Formula; Symmetry; Case; Theory; Remark; Result
Ta2Ru3Co3; No. 115; zirconium dopant on a tantalum site (next to 8 Co and 4 Ru), 1 out of 8; DFT (PBEsol); -; density of states N(E) averaged over approximately EF ± 0.4 eV 1.138 states/eV per atom
MgTiFe4; F-43m; -; DFT (PBEsol); doubtful; "density of states N(E) averaged over approximately EF ± 0.4 eV 0.807 states/eV per atom; near-EF spin polarization 6.98 %; maximum local spin moment 1.554 μB"